Crystal; Space group; Case; Method; Remark; Result
ScBiSe; P4/nmm, #129; -; rev-vdW-DF2; -; density of states within about 0.4 eV of the Fermi level 0.514 states/eV per atom
GeSb; Fm3̄m, #225; on the lattice of AuSb; DFT (r2SCAN); doubtful; mean Fermi velocity 15.25 10⁵ m/s
ordered Cd₀.₅Zn₀.₅S; P4̄m2, #115; +1.6% uniaxial strain along [001]; PET-OMat-S (machine-learned potential); -; volume 23.1 Å³ per atom
Cs₃Rb₃H₃Br₂Cl; Cm, #8; -; DFT (PBEsol); -; "shear modulus (Hill average) 6.34 GPa; Young's modulus (Hill average) 16.00 GPa; highest zone-centre vibration of the computed cell 538.6 cm⁻¹; energy of mixing from CsRbHCl and CsRbHBr in the R3m structure 1.273 meV/atom; Poisson's ratio (Hill average) 0.263; longitudinal speed of sound in a polycrystal 2.419 km/s"
Hg₃SeTe₂; Pmm2, #25; -; DFT (r2SCAN); -; "density 7.743 g/cm³; mean distance to the nearest neighbour 2.753 Å; lattice constant a 4.560 Å; lattice constant b 13.70 Å; lattice constant c 6.424 Å; mean distance from the Hg site to its 4 nearest neighbours 2.792 Å"
ordered Mg₀.₂₅Hg₀.₇₅S; P3m1, #156; +4.5% shear strain between [1-100] and [0001]; DFT (r2SCAN); -; "energy relative to the unstrained cell 2.142 meV/atom; shear stress 0.608 GPa"
Sc2Ru2Al; Immm; -0.8% biaxial strain in the (001) plane; DFT (PBEsol); -; volume 17.1 Å³ per atom
Cs₅CuO₂Te; P4/mmm, #123; at 0.5 GPa; DFT (r2SCAN); -; volume 36.9 Å³ per atom